Calculated properties

Q: What does HSE06 at r2SCAN's lattice give for Li on Zr's site in monoclinic ZrO2 (P21/c) (charge -3, C1 symmetry)?
A: The bond length Li-O (the shortest at the defect) is 1.929 Å.